Computed values

Q: What does r²SCAN+rVV10//rev-vdW-DF2 give for the reaction Al(MeCp)I* → AlI* + (MeCp)* on Al-terminated D023-ZrAl3(110) (remark: the same calculation in rev-vdW-DF2 missed its lab check)?
A: The forward barrier E_a,fwd, referenced to the adsorbed reactant is 0.48 eV.

Task: estimate the rev-vdW-DF2 result for the reaction SiH3CH3* → SiH2CH3* + H* on Si/Ti-terminated C54-TiSi2(131) (axes a < b < c) (remark: this method missed its lab check).
Answer: forward barrier E_a,fwd, referenced to the adsorbed reactant 0.04 eV and E_TS − E(gas-phase reactant) -1.13 eV